First-principles data

* InGaZnO4 in the amorphous phase, Zn atom (bonded to 4 O; 3.34 Å from the defect) at interstitial H (charge -1; as a hydroxyl; nearest metals Ga at 2.4 Å, Zn at 2.6 Å, In at 2.8 Å, Ga at 3.1 Å and Zn at 3.3 Å): HSE06 on r2SCAN geometries (remark: such values missed their lab check; a learned potential made the glass; metals trap two of the electrons, and in HSE06 such forms are almost never as stable as charge +1; includes a lasting rearrangement of the glass) ⁶⁷Zn quadrupolar coupling constant C_Q -28.6 MHz
* single layer of MoS2, one impact of a neutral 15 eV Ar atom, incident along the normal, aimed at a point 0.1 Å from the middle of the widest gap between the top atoms, on a line that passes 1.73 Å from S at the top and 1.87 Å from S at the top, slab at 0 K, at the moment of the greatest force on the projectile: DFT-r2SCAN (remark: not checked against measurements; one trajectory, not a mean) potential energy with respect to the substrate at rest and the projectile at infinite separation 8.49 eV
* Al adatom on Al-terminated L12 Al3Zr(110), bulk-terminated, minimum-surface-energy termination: DFT-PBEsol (remark: not checked against measurements) E_f,eff (300 °C, stoichiometric bulk reference) 0.47 eV
* nitrogen substituting for oxygen in amorphous indium gallium zinc oxide (In:Ga:Zn = 2:3:1), at an O site with original Ga–O bonds of 1.94 and 2.06 Å and In–O bonds of 2.23 and 2.37 Å, E_F at the CBM, referenced to ½N2 and ½O2: DFT-HSE06 (remark: a learned potential made the glass; not checked against measurements, and a related check on crystals missed; a single hole may be bound too weakly; one site in one model) energy required to form the defect in charge state 0 4.79 eV
* Si0.5Ge0.5(100) 2×1 with a single F bonded to each dimer atom, etch step (*Si)2(*SiF)GeF + H(g) → (*Si)2GeHF + *SiF• (H• breaking the Ge-Si dimer bond, from the Ge side), site with one Ge atom initially bonded to one F (1.74 Å) and three Si (2.40, 2.41, 2.46 Å), 1.22 nm² surface cell: HSE06-D3(BJ)//r2SCAN+rVV10 (remark: not checked against measurements; one random arrangement of the alloy) reaction energy relative to the separated reactants -1.33 eV
* free pair of neutral niobium and cadmium atoms, for the lowest-energy unrestricted determinant found: scalar-relativistic r2SCAN ⟨S²⟩(R = 0.3 Å) 8.76, ⟨S²⟩(R = 0.35 Å) 8.76, ⟨S²⟩(R = 0.4 Å) 0.94, ⟨S²⟩(R = 0.45 Å) 3.76, ⟨S²⟩(R = 0.5 Å) 8.77, ⟨S²⟩(R = 0.6 Å) 3.78
* wurtzite GaN with Zn on 4.17% of the cation sites and Hf on 4.17% of the cation sites, stress-free, one quasi-random Ga44Zn2Hf2N48 cell: DFT-PBEsol (remark: the same calculation in r2SCAN+rVV10 missed its lab check) basal-plane high-frequency permittivity ε_∞,11, 3 ∥ c 5.98, extraordinary component of the high-frequency dielectric tensor, E ∥ c 6.20
* an isolated pair of neutral Ca and Sc atoms, lowest electronic state found: scalar-relativistic r2SCAN highest occupied molecular orbital energy at a separation of 1.8 Å -2.13 eV, highest occupied molecular orbital energy at a separation of 2 Å -2.64 eV, highest occupied molecular orbital energy at a separation of 2.2 Å -2.70 eV, highest occupied molecular orbital energy at a separation of 2.4 Å -2.68 eV, highest occupied molecular orbital energy at a separation of 2.6 Å -3.15 eV, highest occupied molecular orbital energy at a separation of 2.8 Å -3.22 eV
* (111)-oriented RuAl surface (Pm-3m), outer planes as cut: Ru/Al/Ru/Al at depths of 0.0/0.9/1.7/2.6 Å: r2SCAN+rVV10//rev-vdW-DF2 (remark: not checked against measurements) WF 4.52 eV
* absorbed moisture (a single H2O, molecular or as two -OH groups) in amorphous indium-gallium-zinc oxide with a metal atom ratio of 2:1:1, Fermi level at the conduction band minimum, against water vapour: HISS (remark: a learned potential made the glass; not checked against measurements, and a related check on crystals missed; without dispersion) standard deviation over sites beside voids of the formation energy (charge 0, as two hydroxyls) 0.36 eV, standard deviation over sites beside voids of the formation energy (charge 0, as a whole molecule) 0.45 eV
* CH3CH* → CH3* + CH* on Ru/Si-terminated RuSi(110) with the CsCl structure: rev-vdW-DF2 (remark: not checked against measurements) reaction energy for separately adsorbed reactants and products 0.33 eV
* the aqueous cleavage of the Si-Si bond of SiH(SiH3)2-SiH3 (a cluster model of silicon) by HF with H3O⁺, 3 further explicit waters, etchant at 1 mol/L, its parts already together, associative path: ωB97M-V/C-PCM//B3LYP-D4 (remark: this method missed its lab check) maximum Gibbs energy rise from the reactants or any minimum to a later transition state at 25 °C 174.1 kJ mol⁻¹, per-bond log10 TST rate (rate in s⁻¹) for 1 M preassociated etchant at T = 25 °C -17.7